| Crystal | Symmetry | Case | Functional | Lowest optical phonon at the zone centre (negative if imaginary) [cm⁻¹] |
|---|---|---|---|---|
| CoPdNi4 | P3m1 | +2.4% uniaxial strain along [11-20], other dimensions held | r2SCAN meta-GGA | 60.79 |
| hexagonal AlB2 | P6/mmm, no. 191 | +1.2% uniaxial deformation along [11-20] | MACE-MPA-0 (machine-learned potential) | 236.2 |